{"formula": "non-crystalline HfO₂ with 6.7 surface OH groups per square nanometer", "case": "reaction O-H* + HfCp(NMe2)3 → O-Hf(C5H5)(NMe2)2* + HNMe2 (HfCp(NMe2)3 = (cyclopentadienyl)tris(dimethylamido)hafnium) at a full inhibitor layer of iodoethane (bound by EtI → C2H5* + I*; 1.7 per nm²), 1.19 nm² slab cell, gas phase at 10 Pa", "xc": "transition-state theory on ωB97M-V//r2SCAN+rVV10", "remark": "not checked against measurements; a spectator ligand has slipped on or left its metal; from a constrained structure, not a true saddle; one patch of a glass that a learned potential made; with estimated vibrations", "log10 of the rate constant of the reverse reaction in s⁻¹ at 250 °C": 6.8}
{"formula": "pristine Mo(110)", "case": "reaction Mo(cht)(CO)3 → Mo(cht)(CO)2* + CO* (Mo(cht)(CO)3 = tricarbonyl(cycloheptatriene)molybdenum) at a full inhibitor layer of 3-hexyne (bound by hexyne → C6H9* + ½ H2; 3.3 per nm²), less one molecule per cell,, 1.54 nm² slab cell, gas phase at 10 Pa", "xc": "transition-state theory on r2SCAN+rVV10", "remark": "not checked against measurements; a spectator ligand has slipped on or left its metal; from a constrained structure, not a true saddle; with estimated vibrations", "log10 of the rate constant of the reverse reaction in s⁻¹ at 250 °C": 6.7, "log10 of the reaction probability at 250 °C": 0.0}
{"formula": "pristine Ru(0001)", "case": "reaction Hf(NEtMe)4 → C12H31HfN4* + H* (by C-H scission; Hf(NEtMe)4 = tetrakis(ethylmethylamido)hafnium) at a full inhibitor layer of ethanol (bound by EtOH → C2H5O* + ½ H2; 5.7 per nm²), 1.57 nm² slab cell, gas phase at 10 Pa", "xc": "transition-state theory on r2SCAN+rVV10", "remark": "not checked against measurements; a product has no bond to the surface, and might desorb; an unconfirmed saddle; the inhibitors move aside, over an unknown barrier; with estimated vibrations", "log10 of the rate constant of the reverse reaction in s⁻¹ at 250 °C": 9.2}
{"formula": "pristine W(110)", "case": "reaction MoO2(acac)2 → C10H13MoO6* + H* (by C-H scission; MoO2(acac)2 = bis(acetylacetonato)dioxomolybdenum), 1.48 nm² slab cell, gas phase at 10 Pa", "xc": "transition-state theory on optB88-vdW//r2SCAN+rVV10", "remark": "r2SCAN+rVV10 missed its lab check on sticking probabilities; other bonds change too", "log10 of the rate constant of the reverse reaction in s⁻¹ at 250 °C": 4.0, "log10 of the reaction probability at 250 °C": 0.0}
{"formula": "amorphous SiO2 with 4.1 OH per nm²", "case": "reaction C2F3O2* + H* → CF3COOH at a full inhibitor layer of CF3COOH (bound by CF3COOH + OH* → C2O2F3* + H2O; 3.4 per nm²), 1.45 nm² cell", "xc": "transition-state theory on rev-vdW-DF2//r2SCAN+rVV10", "remark": "r2SCAN+rVV10 missed its lab check on layers' densities and losses; a lower path may exist; one patch of a glass that a learned potential made; the adsorbed product is no minimum; the products lie above the transition state; the slab has a lower form", "log10 of the rate constant of the reverse reaction in s⁻¹ at 250 °C": 12.8}
{"formula": "a-Si₃N₄ slab terminated by NH₂ (4.3 nm⁻²) and NH (4.3 nm⁻²)", "case": "reaction N-H* + Hf(NEtMe)4 → N-Hf(NEtMe)3* + HNEtMe (Hf(NEtMe)4 = tetrakis(ethylmethylamido)hafnium) at a full inhibitor layer of butanal (bound by butanal → C4H8O*; 0.9 per nm²), 1.16 nm² slab cell, gas phase at 10 Pa", "xc": "transition-state theory on HSE06-D3(BJ)//r2SCAN+rVV10", "remark": "not checked against measurements; its edge-sharing tetrahedra may be unusually reactive; one patch of a glass that a learned potential made; the slab has a lower form; with estimated vibrations", "log10 of the rate constant of the reverse reaction in s⁻¹ at 250 °C": 7.7, "log10 of the reaction probability at 250 °C": -2.0}
{"formula": "bare TiN(100) slab", "case": "reaction [C2H3O2]* + Mo(C6H6)2 → [C2H3O2]Mo(C6H6)* + C6H6 at a full inhibitor layer of acetic acid (bound by AcOH → C2H3O2* + ½ H2; 5.6 per nm²), less one molecule per cell,, 1.78 nm² slab cell, gas phase at 10 Pa", "xc": "transition-state theory on optB88-vdW//r2SCAN+rVV10", "remark": "not checked against measurements; from a constrained structure, not a true saddle; its electronic state is in doubt; with estimated vibrations", "log10 of the rate constant of the reverse reaction in s⁻¹ at 250 °C": -22.4}
{"formula": "pristine Cu(111)", "case": "reaction Hf(NMe2)4 → C8H23HfN4* + H* (by C-H scission; Hf(NMe2)4 = tetrakis(dimethylamido)hafnium) at a full inhibitor layer of acetic acid (bound by AcOH → C2H3O2* + ½ H2; 6.7 per nm²), less one molecule per cell,, 1.48 nm² slab cell, gas phase at 10 Pa", "xc": "transition-state theory on rev-vdW-DF2//r2SCAN+rVV10", "remark": "not checked against measurements; a product has no bond to the surface, and might desorb; with estimated vibrations", "log10 of the rate constant of the reverse reaction in s⁻¹ at 250 °C": 11.1}